First-principles data

FeNi4 (space group C2/m, monoclinic), (100) slab, d_slab = 7.2 Å; PBE; net magnetic moment: 1.07 μB/atom
InVO3 (space group R-3, rhombohedral); PBEsol; lattice constant a: 5.931 Å; lattice constant c: 23.60 Å; density: 2.962 g/cm³; mean distance to the nearest neighbour: 1.764 Å; mean distance from In to its 3 nearest neighbours: 2.071 Å
TaWMoSi6 (space group Fmm2), neutral Si vacancy (next to 1 Mo, 5 Si, 3 Ta and 1 W), 27-atom cell; r2SCAN (remark: doubtful: the average over energy may be far from the value at the Fermi level itself, and can even change the other way); density of states within about 0.4 eV of the Fermi level: 0.340 states/eV per atom
LuIn3 (space group Pm-3m, cubic), (111) slab, d_slab = 5.2 Å; PBE (remark: doubtful: it includes the strain energy of another functional's geometry); surface energy: 0.69 J/m2
In2GaAlO6 (space group P-6m2, hexagonal), Mg-for-In substitution (Mg_{In}), doped with 25% magnesium; PBEsol; lattice constant a: 3.280 Å; lattice constant c: 11.88 Å; mean distance from the doped site to its 6 nearest neighbours: 2.138 Å; change in volume per atom: -1.631 %
Bi2InSbS2Te4, Mg-for-Bi substitution (Mg_{Bi}) (site 2 of 2) in a sheet, site fraction 1/4; PET-OMat-S (machine-learned potential); substitution energy: -1.01 eV
CaMgF4 (space group Cmmm); PBE; volume: 13.8 Å³/atom
AlN (aluminum nitride) (space group F-43m, cubic), (110) slab, d_slab = 9.3 Å; PBEsol+D3; ionization energy: 5.72 eV; vs observed: AlN (P63mc): ionisation energy 9.5 eV (air-exposed epitaxial film, unchanged after sputter and anneal, synchrotron ARUPS)
hcp Ru (space group P63/mmc), (0001) surface, 4.3 Å film; PBE; density of states within about 0.2 eV of the Fermi level: 1.419 states/eV per atom
Au (space group Fm-3m), Co substituting for Au, 3.7% Co; PBEsol; density of states within about 0.4 eV of the Fermi level: 0.394 states/eV per atom; spin polarisation near the Fermi level: -34.42 %; net spin moment of the cell: 1.168 μB; largest spin moment on one atom: 1.654 μB
InS (indium monosulfide) (space group P-6m2, hexagonal); HSE06@PBE; theoretical widest gap near the Fermi level: 1.458 eV; theoretical gap between filled and empty levels: 1.458 eV; vs observed: InS (β, orthorhombic, Pnnm): band gap 2.07 eV (indirect)
Ta (space group Im-3m), (001) surface, 16.4 Å film; AM05; density of states within about 0.2 eV of the Fermi level: 1.099 states/eV per atom